Within RPBE//r²SCAN+rVV10, a rearranged form of bare C54-TiSi2(001), after adsorbing 7.7 H per nm² (A = 1.57 nm² per surface cell) (remark: a rebuilt layer, which a real surface needn't reach) is found to have a work function (WF) of 3.98 eV and a Φ(modified) − Φ(unmodified) of -0.32 eV. Within ωB97M-V//ωB97X-D3(BJ), the gas-phase dissociative ionization e⁻ + PhNMe2 → C8H10N (SMILES [CH2]N(C)c1ccccc1) + H⁺ + 2 e⁻ (parent molecule: N,N-dimethylaniline) is found to have an Eth (thermochemical, 0 K) of 17.26 eV. The reaction HfCp(NMe2)3 → Hf(C5H5)(NMe2)2* + NMe2* (HfCp(NMe2)3 = (cyclopentadienyl)tris(dimethylamido)hafnium) at a full inhibitor layer of 1-hexyne (bound by BuCCH → C6H9* + ½ H2; 6.1 per nm²) on pristine Cu(111) (slab cell with a surface area of 1.48 nm²) was studied in optB88-vdW//r²SCAN+rVV10 (remark: not checked against measurements; a surface atom is drawn up, over an unknown barrier; from a constrained structure, not a true saddle; its electronic state is in doubt), where its ETS relative to the separated reactants equals 3.43 eV, its ΔE‡ (from the adsorbed state) equals 4.09 eV and its transition-state destabilization by the inhibitor (positive if raised), inhibited minus uninhibited surface at their respective best sites equals 3.83 eV. Within r²SCAN with semicore states, an In atom (bonded to 6 O at 2.06 to 2.27 Å) in amorphous In-Ga-Zn oxide (In:Ga:Zn = 3:2:1) (defect-free, quenched sample 2) (remark: such values missed their lab check, which had only other elements; a learned potential made the glass; the sign means little, as η is near 1) is found to have a ¹¹⁵In quadrupole coupling C_Q (eQV_zz/h) of 251 MHz. Within HSE06, N on O's site next to N on O's site in hexagonal La2O3 in P-3m1 (in its lowest form at each charge) (remark: the supercell may bias an open shell's anisotropy; not checked against measurements) is found to have a lowest diagonal component of the elastic dipole tensor in its principal axes, for charge state +3 and a Fermi level at the valence band edge (positive if it swells the crystal) of 6.3 eV, an intermediate principal value of the elastic dipole tensor (positive = expansive) for charge state +3, Fermi level at the VBM of 7.3 eV and a largest principal value of the elastic dipole tensor in charge state +3 with the Fermi level at the VBM (positive for lattice expansion) of 16.3 eV. Within r²SCAN+rVV10, one W atom on free-standing monolayer 1H-MoS2 with Nb in place of one Mo (where it lands, in a periodic sheet of 81 atoms) is found to have an energy of the highest occupied state referenced to the atom-side vacuum level of -5.00 eV and a lowest unoccupied molecular orbital (LUMO) energy with respect to the vacuum on the atom's side of the sheet of -4.54 eV. Within DD-RSH-CAM, a Ta_Y center in YAl₃N₄ in Cm (atomically ordered alloy) is found to have a highest thermodynamically stable charge state of 2 e and a lowest stable charge state of 0.00 e. O at an interstitial site in amorphous In-Ga-Zn oxide (In:Ga:Zn = 3:1:2 at. ratio) (where the defect of charge 0 is a peroxide species, first O coordinated to Zn at 2.16 Å and In at 2.21 and 2.40 Å, second to In at 2.12 and 2.25 Å) was studied in HISS (remark: a learned potential made the glass; not checked against measurements, and a related check on crystals missed; a single hole may be bound too weakly; one site in one model; includes a lasting rearrangement of the glass), where its effective correlation energy U equals -0.85 eV.